Calculated properties

Calculations on one He atom in amorphous MgSiO3 (at one cell's bottleneck, in a ring of 2 Mg, 3 Si and 5 O atoms, centred 1.82 Å from the nearest atom of the undisturbed glass, closest contact He to Mg 1.88 Å, at the transition state) with r²SCAN+rVV10 (remark: a learned potential made the glass) yield a q_Bader(He) of -0.04 e, a greatest distance moved by any atom of the glass of 0.28 Å and a strain energy of the glass network of 0.17 eV.